First-principles data

* monoclinic HfZr₃Cl₈ in Cm, #8: HSE06+D3(BJ) (remark: doubtful: it includes the strain energy of another functional's geometry) mixing energy relative to ZrCl₂ and HfCl₂ in the Fmm2 structure -0.841 meV per atom